Compound	Symmetry	Case	Method	Vacuum work function [eV]
TcSi(110)	P213	-	DFT-r2SCAN	4.97
Ta5Al3B(10-10)	P63/mcm	-	DFT-r2SCAN	4.62
TaGe	P213	(110) surface	DFT-PBEsol	4.72
Ir2ZrSi(112)	Cmcm	-	DFT-r2SCAN	4.62